Simulation summary

When a two-dimensional crystal of CoC4N2H8O4 in C2/m (1-layer) is calculated with r2SCAN+rVV10, the E_vac − E_VBM is 4.8 eV. When the (110) surface of Cu2HgGeSe2Te2 in Fmm2 (6.0 Å film) is calculated with DFT-PBEsol, the E_vac − E_VBM is 5.1 eV. When a neutral vacancy on the N sublattice (V_N) in a sheet of CuC3NH4I (40 atoms per supercell) is calculated with HISS (remark: doubtful), the E_vac − E_VBM is 5.5 eV. We ran HLE16 on the (101) surface of Ra2TeF2 in I4/mmm (8.5 Å film) and found that its E_vac − E_VBM is 3.2 eV.